DFT results

## Ag₁₃Pd₃ [Amm2], Zn-for-Pd substitution (ZnPd) (next to 11 Ag and 1 Pd), 1 in 6
PBEsol results
substitution energy: 0.01 eV

## Fe3Co4NiB4 [Cmm2], Mn substituting for Fe (next to 4 B, 8 Co, 1 Fe and 2 Ni), 1 in 9
PET-OMat-S (machine-learned potential) results
substitution energy: -0.06 eV

## Ga7Te10 [R32], Cu substituting for Ga (site 2 of 3), 1 in 14
r2SCAN results
substitution energy: 0.83 eV

## Au [Im-3m], Nb substituting for Au, 1 in 32
mBEEF results
remark: doubtful: it includes the strain energy of another functional's geometry
substitution energy: -0.18 eV